Calculated properties

- Mo6TlS8 (space group R-3): v2-sregTM density of states within about 0.4 eV of the Fermi level 0.616 states/eV per atom